r2SCAN+U predicts that orthorhombic CrF₈InNa₂ in Cmmm has an electrons per atom (filled shells, In 5s) of 0.4, a band centre from the valence band top (filled shells, In 5s) of -6.16 eV, an electrons per atom (filled shells, In 5p) of 0.5, a band centre from the valence band top (filled shells, In 5p) of -4.59 eV, an electrons per atom (filled shells, Cr 3d) of 3.8 and a band centre from the valence band top (filled shells, Cr 3d) of -2.11 eV. r²SCAN predicts that orthorhombic CoPd₂Te₂ in Ibam has an electrons per atom (filled shells, Co 3d) of 8.0, a band centre from the Fermi level (filled shells, Co 3d) of -1.87 eV, an electrons per atom (filled shells, Pd 4d) of 9.3, a band centre from the Fermi level (filled shells, Pd 4d) of -3.16 eV, an electrons per atom (filled shells, Te 5s) of 1.8 and a band centre from the Fermi level (filled shells, Te 5s) of -12.51 eV. r²SCAN gives tetragonal LaMgNbO₆Sr in I4̄ an electrons per atom (filled shells, O 2p) of 5.0 and a band centre from the valence band top (filled shells, O 2p) of -1.75 eV. r2SCAN+rVV10 predicts that monoclinic C₁₀H₁₀Cl₂Cr₂N₂O₆ in P2₁/c has an electrons per atom (filled shells, C 2p) of 2.8, a band centre from the valence band top (filled shells, C 2p) of -4.68 eV, an electrons per atom (filled shells, O 2p) of 4.6, a band centre from the valence band top (filled shells, O 2p) of -1.84 eV, an electrons per atom (filled shells, Cl 3p) of 5.4 and a band centre from the valence band top (filled shells, Cl 3p) of -1.72 eV. r²SCAN gives tetragonal AuCa₂NPd in P4/mmm an electrons per atom (filled shells, Pd 4d) of 9.0, a band centre from the Fermi level (filled shells, Pd 4d) of -3.25 eV, an electrons per atom (filled shells, Au 5d) of 9.9, a band centre from the Fermi level (filled shells, Au 5d) of -4.62 eV, an electrons per atom (filled shells, N 2p) of 4.5 and a band centre from the Fermi level (filled shells, N 2p) of -3.41 eV. r2SCAN+rVV10 predicts that monoclinic C₉H₂₁AuBr₅P in Cc has an electrons per atom (filled shells, Au 5d) of 9.3, a band centre from the valence band top (filled shells, Au 5d) of -3.93 eV, an electrons per atom (filled shells, C 2p) of 3.3, an electrons per atom (filled shells, P 3p) of 2.8, an electrons per atom (filled shells, H 1s) of 0.8 and a band centre from the valence band top (filled shells, H 1s) of -5.02 eV. r²SCAN predicts that rhombohedral N₈Np₃PaSr₄ in R3̄m has an electrons per atom (filled shells, Np 5f) of 3.9, a band centre from the Fermi level (filled shells, Np 5f) of -1.04 eV, an electrons per atom (filled shells, N 2p) of 4.1 and a band centre from the Fermi level (filled shells, N 2p) of -2.94 eV. r²SCAN gives La3Rh3Zn in Cmcm an electrons per atom (filled shells, Zn 3d) of 9.9 and a band centre from the Fermi level (filled shells, Zn 3d) of -7.25 eV. r²SCAN gives rhombohedral B₆Ba₇O₁₈Sn in R3̄ an electrons per atom (filled shells, B 2p) of 1.1, a band centre from the valence band top (filled shells, B 2p) of -3.86 eV, an electrons per atom (filled shells, O 2p) of 5.1 and a band centre from the valence band top (filled shells, O 2p) of -2.31 eV. r2SCAN+rVV10 predicts that triclinic As₂CO₅ in P1 has an electrons per atom (filled shells, C 2p) of 1.4, a band centre from the valence band top (filled shells, C 2p) of -6.56 eV, an electrons per atom (filled shells, As 4s) of 1.5, a band centre from the valence band top (filled shells, As 4s) of -7.08 eV, an electrons per atom (filled shells, As 4p) of 1.7 and a band centre from the valence band top (filled shells, As 4p) of -4.15 eV. r2SCAN+rVV10 gives monoclinic SeSn₃Te₃ in P2₁/m an electrons per atom (filled shells, Sn 5s) of 1.7, a band centre from the Fermi level (filled shells, Sn 5s) of -6.52 eV, an electrons per atom (filled shells, Sn 5p) of 2.0, an electrons per atom (filled shells, Te 5s) of 1.8, a band centre from the Fermi level (filled shells, Te 5s) of -11.10 eV and an electrons per atom (filled shells, Te 5p) of 4.3. r²SCAN gives cubic CaSn₃ in Pm3̄m an electrons per atom (filled shells, Sn 5s) of 1.7, a band centre from the Fermi level (filled shells, Sn 5s) of -6.91 eV, an electrons per atom (filled shells, Sn 5p) of 2.7 and a band centre from the Fermi level (filled shells, Sn 5p) of -2.90 eV. r2SCAN+rVV10 gives Rh2VTe6 in C2/m an electrons per atom (filled shells, Te 5p) of 4.1 and a band centre from the Fermi level (filled shells, Te 5p) of -3.11 eV. r²SCAN gives Sr4Pd2Cu in Cm an electrons per atom (filled shells, Pd 4d) of 9.7, a band centre from the Fermi level (filled shells, Pd 4d) of -2.73 eV, an electrons per atom (filled shells, Cu 3d) of 9.9 and a band centre from the Fermi level (filled shells, Cu 3d) of -2.74 eV. r²SCAN predicts that ZrTi2NiPd3As4 in Pm has an electrons per atom (filled shells, Pd 4d) of 9.2, a band centre from the Fermi level (filled shells, Pd 4d) of -3.78 eV, an electrons per atom (filled shells, As 4s) of 1.6, a band centre from the Fermi level (filled shells, As 4s) of -12.14 eV, an electrons per atom (filled shells, As 4p) of 3.8 and a band centre from the Fermi level (filled shells, As 4p) of -4.22 eV. r²SCAN gives triclinic BrGdO₄W in P1̄ an electrons per atom (filled shells, O 2p) of 4.8, a band centre from the valence band top (filled shells, O 2p) of -3.73 eV, an electrons per atom (filled shells, Br 4p) of 5.5 and a band centre from the valence band top (filled shells, Br 4p) of -1.29 eV.